Calculated properties

| Crystal | System | Method | V–oxo bond length [angstrom] |
|---|---|---|---|
| [VO$_4$]³⁻ anion in water | tetrahedral geometry, singlet state | B3LYP-D4/C-PCM with no outer waters | 1.719 |